Calculated properties

[HSE] Ag3 Cd1 Hg2 P3 S12 (C2, No. 5): energy of mixing from AgHgPS4 and AgCdPS4 in the I-4 structure = -0.032 meV/atom